With r2SCAN, we obtain for iron diffusion via vacancies in vanadium nitride VN (P-6m2) (at a V lattice site with a paired V vacancy, rich limits bounded by the pure elements or by spontaneously forming vacancies, no competing compounds included) (remark: this method missed its lab check; diffusion in real samples may be far faster) an activation energy for diffusion including vacancy formation in the vanadium-rich limit of 6.80 eV and an activation energy for diffusion including vacancy formation in the nitrogen-rich limit of 4.09 eV.
Calculations on the reaction HCOOH* → HCO* + OH* on Rh(111) precovered with 1.9 (MeCp) per nm² (slab cell with a surface area of 1.57 nm²) with RPBE//rev-vdW-DF2 (remark: the reactant is unbound in this method, so this means little) yield an activation barrier relative to the adsorbed reactant of 0.57 eV.
Calculations on an O atom (bonded to 1 In and 3 Zn; 3.92 Å from the defect) at an O vacancy holding one H (charge -1; as H on metal; the missing O was bonded to 1 In and 3 Zn; nearest metals Zn at 1.3 Å, In at 2.0 Å, Zn at 2.1 Å, Zn at 2.3 Å and Zn at 3.1 Å) in indium zinc oxide (amorphous, 1 In per 3 Zn) with HSE06 on r²SCAN geometries (remark: such values missed their lab check; a learned potential made the glass; it may ionize in a larger cell; metals trap two of the electrons, and in HSE06 such forms are almost never as stable as charge +1) yield a ¹⁷O quadrupolar coupling constant C_Q of -2.45 MHz.
With HSE06, we obtain for a substitutional cobalt impurity at the lithium site in ferroelectric LiTaO3 (each chemical potential set to the energy per atom of the pure element) (remark: not converged with the cell's size; an unsure finite-size correction; a hybrid suits this metal reservoir poorly; not checked against measurements) a formation energy (charge +6, Fermi level at VBM) of -5.83 eV.
With DD-PBE0 on HSE06 geometries, we obtain for a substitutional scandium impurity at the aluminum site adjacent to a substitutional hafnium impurity at the aluminum site in 2H-AlN (-1 charge state, spin-1, near-Cs symmetry) a total spin population on the Al atoms of 0.34 electrons, a total spin population on the Hf atoms of 0.65 electrons, a total spin population on the N atoms of 0.46 electrons and a total spin population on the Sc atoms of 0.55 electrons.
With r²SCAN ΔSCF on r²SCAN+rVV10 geometries, we obtain for an N atom (bonded to 2 C and Hf) of intact adsorbed Hf(NEt2)4 on clean (0001) surface of ruthenium (areal coverage of 0.63 per square nanometer) (remark: its lab check passed, but had no case like this; the hole is probably overscreened in this small cell; a charge-transfer final state, so the main line may lie higher) a N 1s core-level binding energy relative to E_F (calibrated against one experimental peak) of 397.80 eV.
With r²SCAN-D4/SMD//B3LYP-D4, we obtain for aq. HO2⁻ oxidation of SiF3-SiH2OH (Si-Si bond, Si cluster model) (1 M etchant, +3 explicit H2O, multi-step oxidation) (remark: this method missed its lab check; the change with temperature is unreliable) a log10 k (Eyring, per bond, k in s⁻¹, 80 °C, 1 M etchant) of 6.0.
Calculations on a substitutional tellurium impurity adjacent to a substitutional sulfur impurity in Si-I (μ_tot(q = +1) = 1 μB, μ_tot(q = 0) = 0 μB) with HSE06 (remark: depends on the cell's size; such values missed their lab check) yield an emission FWHM at 0 K for electron capture in charge state +1 of 0.03 eV and a luminescence band width at 0 K for capture of a hole by the defect with charge 0 of 0.04 eV.
With r²SCAN with HSE06 band edges, we obtain for P on O's site in HfZrO4 (Cmmm) (on the 4g site with 1 Hf + 2 Zr neighbours at a mean 2.10 Å, in the growth that favours it most, with chemical potentials relative to the elements of 0 eV for P and -3.99 eV for O) (remark: the host itself is unstable; the chemical potentials are unsure; an unsure finite-size correction; not checked against measurements) a defect formation energy at mid-gap of 1.74 eV.
With r²SCAN+rVV10//rev-vdW-DF2, we obtain for the elementary step Si3H8* → SiH3SiH2SiH2* + H* on the Si termination of NiSi2(111) at 15.6 nm⁻² Ni precoverage (slab cell with a surface area of 1.15 nm²) (remark: the same calculation in rev-vdW-DF2 missed its lab check on clean surfaces' barriers) an E_a,app (from the gas-phase reactant) of -3.64 eV.
With ωB97M-V/SMD//B3LYP-D4, we obtain for hydrolytic cleavage of the silicon–nitrogen bond of the SiCN model compound SiF3-NHSi(CH3)3 by H3O⁺ in aqueous acid (explicit solvation by 3 further H2O, 1 mol dm⁻³ etchant, by an associative mechanism) (remark: this method missed its lab check; the change with temperature is unreliable; probably too high, as the hydronium must stay beside the bond; ωB97M-V's Si-N barriers are far below those from measured etch rates) a ΔG‡ at 80 °C (maximum rise in G from the reactants or any prior on- or off-path minimum) of 64.1 kJ mol⁻¹, a log10 k (Eyring, per bond, k in s⁻¹, 80 °C, 1 M etchant) of 3.4, a ΔG‡ at 160 °C (maximum rise in G from the reactants or any prior on- or off-path minimum) of 80.8 kJ mol⁻¹ and a log10 k (Eyring, per bond, k in s⁻¹, 160 °C, 1 M etchant) of 3.2.
Calculations on the aqueous Hf(OH)3-OHf(OH)3 + H3PO4 reaction (Hf–O cleavage, HfO2 cluster model) (2 extra explicit H2O, [etchant] = 1 M, incoming ligand coordinates to the metal first) with r²SCAN-D4/SMD//B3LYP-D4 (remark: this method missed its lab check; the metal has fewer neighbors than in many solids, so may react far more easily than its film; the metal may hold too few waters; ωB97M-V's barriers on metals are below measured ones; forms with a further bridge, which can be much lower, were left out) yield an activation free energy at 25 °C (largest rise from the reactants or any earlier minimum) of 46.5 kJ mol⁻¹ and a log10 k (Eyring, per bond, k in s⁻¹, 25 °C, 1 M etchant) of 4.7.
With B2GP-PLYP-D3(BJ)//ωB97X-D3(BJ), we obtain for the gas-phase dissociation TaCl4(hfac) → TaCl3(hfac) + Cl (hfac: hexafluoroacetylacetonato) (remark: not checked against measurements) a D_0 of 3.40 eV.
With rev-vdW-DF2, we obtain for the band of the bend of CH bonded to two C and Ru (the 6th highest in wavenumber of 7 such; 2 modes per cell) at the reacting site after the step Ru(chd)(CO)3 → Ru(chd)(CO)2* + CO (chd = 1,3-cyclohexadiene) on (0001) surface of β-Si3N4 bearing 6.0 NH2 and 6.0 NH per square nanometer (1.5 nm² per periodic cell) (remark: such values missed their lab check in r2SCAN+rVV10; the product may have lower forms) a harmonic freq. (intensity-weighted avg.) of 907 1/cm.
Calculations on Ta migration by the interstitial mechanism in zinc-blende InP (F-43m) (path: the lowest for long-range travel, charge +4) with PBEsol (remark: the same calculation in r2SCAN missed its lab check) yield a migration volume ΔV_m = ∂E_m/∂P of 5.5 Å^3, a strain derivative of the migration barrier for biaxial strain in the (001) plane (tensile positive) of -20 meV/%, a (∂E_m/∂ε)_min over orientations, uniaxial stress along [110], tension positive of -19 meV/% and a highest change in migration barrier per unit tensile strain over all orientations, uniaxial stress along [110] of 0 meV/%.
With LAK ΔSCF on r²SCAN geometries, we obtain for an O atom (neighbours Zn at 1.99 Å (which has 4 O), In at 2.09 Å (4 O), In at 2.18 Å (5 O), In at 2.30 Å (5 O); 2.65 Å from the defect) at an O vacancy holding one H (charge +1; as H on metal; the missing O was bonded to 4 In; nearest metals In at 1.9 Å, In at 2.4 Å, In at 2.4 Å, In at 2.8 Å and Zn at 3.5 Å) in indium zinc oxide (amorphous, 2 In per 1 Zn) (remark: not checked against measurements; a learned potential made the glass; without the cell's charged background, about 0.2 eV higher per unit of positive charge) a ΔE_B(O 1s) with respect to the pristine-film O average of 0.19 eV.
With RPBE ΔSCF on r²SCAN+rVV10 geometries, we obtain for an F atom (bonded to Ta of the surface; F-surface Ta 1.88 Å) of reacted hexafluorobutadiene (split into C4F2 (on N and Ta) and 4 × F (on Ta)) on clean cubic TaN(100) in a distorted geometry (areal coverage of 0.65 per square nanometer) (remark: not checked against measurements; the thin slab distorts; the surface is metastable, as it has a lower form; the slab is probably too thin, so it may be 0.4 eV off; other products may be lower) an E_B(F 1s) plus adsorbate-free surface work function, minus E_B of F bonded to C in gaseous C4F6 (F–C 1.31 Å) of -6.78 eV.
Calculations on the exchange reaction SnCl4(g) + Ga(CH3)3(g) → Sn(CH3)Cl3(g) + Ga(CH3)2Cl(g) with transition-state theory with Eckart tunneling on r²SCAN-D4//ωB97X-D3(BJ) (remark: not checked against measurements) yield a log₁₀ of the second-order rate constant (cm³ molecule⁻¹ s⁻¹) in the infinite-pressure limit at 100 °C of -16.9, a log₁₀ of the second-order rate constant (cm³ molecule⁻¹ s⁻¹) in the infinite-pressure limit at 200 °C of -16.5, a log₁₀ of the second-order rate constant (cm³ molecule⁻¹ s⁻¹) in the infinite-pressure limit at 300 °C of -16.1 and a log₁₀ of the second-order rate constant (cm³ molecule⁻¹ s⁻¹) in the infinite-pressure limit at 400 °C of -15.9.
With r²SCAN-D4/SMD//B3LYP-D4 with no outer waters, we obtain for the electrode reaction [WOF3(OH)(H2O)]⁻ + H⁺ + e⁻ ⇄ [WF3(OH)2(H2O)]⁻ (aqueous) (remark: the same calculation in ωB97M-V/SMD missed its lab check; the method's mean absolute error on like measurements is 0.26 V; a species may have a lower form) an E°_red (vs. SHE) of -1.29 V.
Calculations on the reaction Sc(Me-amd)3* → Sc(Me-amd)2* + Me-amd* on Sc/Si-terminated ScSi(010) (axes c < a < b) (Me-amd: N,N'-dimethylacetamidinate) with harmonic transition-state theory on rev-vdW-DF2 (remark: this method missed its lab check on barriers; DFT didn't follow the whole path) yield a log10(k_1/s⁻¹), forward step, T = 200 °C of 3.3, a log10(k_1/s⁻¹), forward step, T = 300 °C of 4.8, a log10(k_1/s⁻¹), forward step, T = 400 °C of 5.9, a log10 of the reverse rate constant in s⁻¹ at 300 °C, per site at unit coverages of -3.4 and a common logarithm of the reaction probability per molecule striking the surface from the gas at 300 °C of 0.0.
Calculations on MoO2Br2 adsorbed on Si-terminated tetragonal MoSi2(112) precovered with 6.5 Br per nm² (1.24 nm² cell) with rev-vdW-DF2 (remark: this method missed its lab check on clean surfaces; the surface itself rearranges; it may split as it lands; the layer has a lower arrangement that the search missed) yield an E_ads (negative if bound) of -1.93 eV.
Calculations on cobalt incorporated on the aluminum sublattice at the Σ5 (210) symmetric tilt grain boundary about [001] in CsCl-type RuAl (0.84 solutes per nm² of boundary) with PBEsol + Landauer transport (remark: the same calculation in r2SCAN missed its lab check on pure metals' clean boundaries; what a magnetic solute adds depends strongly on the functional; the functionals differ on the solute's moment; may not be converged) yield an additional specific resistance due to the solute of 0.050 fΩ m², a resistance–area product (RA) of 1.75 fΩ m², a R̄ of 70.1 % and a Landauer conductance divided by cross-sectional area of 0.4003 ×10¹⁵ S/m².
Calculations on an O atom (neighbours Ga at 1.92 Å (which has 4 O), Ga at 1.93 Å (4 O), Zn at 1.94 Å (3 O); 2.93 Å from the defect) at an O vacancy holding one H (charge +1; as H on metal; the missing O was bonded to 1 Ga and 3 Zn; nearest metals Ga at 1.9 Å, Zn at 2.0 Å, Zn at 2.5 Å, Zn at 2.6 Å and Zn at 3.5 Å) in amorphous Ga-Zn oxide (Ga:Zn = 1:2) with r2SCAN (remark: such values missed their lab check; a learned potential made the glass) yield a ¹⁷O quadrupolar coupling constant C_Q of 3.94 MHz and an EFG asymmetry parameter η of 0.47.
With r2SCAN, we obtain for a single Ni impurity atom in low-density glassy SiO2 (net charge 0, mean of per-cell minimum-energy sites) (remark: this method missed its lab check; the glass is a bond-switching model) a separation of the nickel atom from its closest neighbor of 1.75 Å.